Computed values

m-hafnia, pair made of a lanthanum substitutional on hafnium and a nitrogen substitutional on oxygen (LaHf–NO), charge -1, spin 1/2, on the O site with 4 Hf at a mean 2.20 Å, about C1 symmetry, nucleus: Hf with 6 O at 2.05 to 2.24 Å and 1 N at 2.24 Å, 2.24 Å from the atom with the most spin by PBEsol on HSE06 geometries (remark: this charge is never the stable one; the isotropic part lacks core polarization) -> ¹⁷⁷Hf Fermi contact hyperfine interaction -14.7 MHz, ¹⁷⁷Hf anisotropic hyperfine parameter b (A∥ = a + 2b) -0.72 MHz